DFT results

Formula, Symmetry, Case, Functional, Remark, Result
Ti2CN, "P4/mmm, no. 123", "neutral titanium vacancy (next to 4 C and 2 N), supercell of 32 atoms", PBEsol, -, mean density of states in a window of roughly ±0.4 eV centred on EF 0.285 states/eV per atom
TaNbP2, "Cm, no. 8", "zirconium on the niobium site (site 1 of 3), on 1 of 9 sublattice sites", r2SCAN, -, mean density of states in a window of roughly ±0.4 eV centred on EF 0.217 states/eV per atom
IrCo2Ni, "P3m1, no. 156", "lithium on the nickel site, 25% Li substitution", PBEsol, -, mean density of states in a window of roughly ±0.4 eV centred on EF 1.085 states/eV per atom; spin polarisation in the vicinity of the Fermi level -31.19 %; total spin moment ms of the cell 16.54 μ_B; largest single-site spin moment (m_max) 1.821 μ_B
Si3C2Ge, "I-4m2, no. 119", -, PBEsol, -, mean density of states in a window of roughly ±0.4 eV centred on EF 0.208 states/eV per atom
MoN (molybdenum mononitride), "P6_3/mmc, no. 194", "neutral molybdenum vacancy (site 1 of 2), supercell of 32 atoms", PBEsol, -, mean density of states in a window of roughly ±0.4 eV centred on EF 0.397 states/eV per atom
HfZrTiSe6, "P3m1, no. 156", "antimony on the zirconium site, on 1 of 4 sublattice sites", PBE+D3(BJ), -, mean density of states in a window of roughly ±0.4 eV centred on EF 0.275 states/eV per atom
Co2ZrSi2, "Fmmm, no. 69", "neutral silicon vacancy, (110) biaxial strain ε = -1% (indexed on the ordered crystal's axes), 25 atoms per cell", PBE, -, mean density of states in a window of roughly ±0.4 eV centred on EF 0.727 states/eV per atom
NbNiSi, "F-43m, no. 216", -, PBE, doubtful, mean density of states in a window of roughly ±0.4 eV centred on EF 0.847 states/eV per atom
InGaSe2, "P4/mmm, no. 123", "iodine on the selenium site (next to 2 Ga and 4 In), on 1 of 16 sublattice sites", LDA, -, mean density of states in a window of roughly ±0.4 eV centred on EF 0.420 states/eV per atom
SnGe5Si2, "R3m, no. 160", -, GFN1-xTB (tight binding), -, mean density of states in a window of roughly ±0.4 eV centred on EF 0.100 states/eV per atom
tetragonal tungsten disilicide, -, "vanadium on the tungsten site, 20% V substitution", PBE, -, mean density of states in a window of roughly ±0.4 eV centred on EF 0.229 states/eV per atom
W4Ge3Si5, Amm2, "As substituting for Ge (site 2 of 3), 1 in 6", r2SCAN, -, mean density of states in a window of roughly ±0.4 eV centred on EF 0.161 states/eV per atom
VTaC2, "R-3m, no. 166", "titanium on the tantalum site, on 1 of 7 sublattice sites", PBE, -, mean density of states in a window of roughly ±0.4 eV centred on EF 0.432 states/eV per atom
SnGe3, "P6_3mc, no. 186", -, PBEsol, -, mean density of states in a window of roughly ±0.4 eV centred on EF 0.103 states/eV per atom
Co3NiSi8, "Pmmm, no. 47", "iron on the cobalt site (site 2 of 2), on 1 of 6 sublattice sites", LDA, -, mean density of states in a window of roughly ±0.4 eV centred on EF 0.307 states/eV per atom
Hf2ZrTi2N5, Imm2, -, PBEsol, -, mean density of states in a window of roughly ±0.4 eV centred on EF 0.394 states/eV per atom
CuRu3, Pm-3m, -, r2SCAN, -, mean density of states in a window of roughly ±0.4 eV centred on EF 0.970 states/eV per atom; spin polarisation in the vicinity of the Fermi level 3.48 %; largest single-site spin moment (m_max) 0.942 μ_B
Fe5Co4Ni, "P4/mmm, no. 123", -, r2SCAN, -, mean density of states in a window of roughly ±0.4 eV centred on EF 0.593 states/eV per atom; spin polarisation in the vicinity of the Fermi level -58.21 %; largest single-site spin moment (m_max) 3.001 μ_B
PtSSe, P-3m1, -, PBE+D3(BJ), -, mean density of states in a window of roughly ±0.4 eV centred on EF 0.199 states/eV per atom
ZrTiN2, R-3m, "Nb substituting for Ti, 1 in 7", PBEsol, -, mean density of states in a window of roughly ±0.4 eV centred on EF 0.395 states/eV per atom
TaNbCo6, Fm-3m, -, WC, -, mean density of states in a window of roughly ±0.4 eV centred on EF 1.077 states/eV per atom
Mo5B6, "Cmmm, no. 65", "vanadium on the molybdenum site (site 1 of 3), 20% V substitution", WC, -, mean density of states in a window of roughly ±0.4 eV centred on EF 0.420 states/eV per atom
rock salt zirconium monocarbide, -, -, PBE, -, mean density of states in a window of roughly ±0.4 eV centred on EF 0.161 states/eV per atom
Pt2Pd2GeSi3, "Pm, no. 6", "gold on the platinum site (next to 3 Ge, 4 Pd and 3 Si), 25% Au substitution", WC, -, mean density of states in a window of roughly ±0.4 eV centred on EF 0.305 states/eV per atom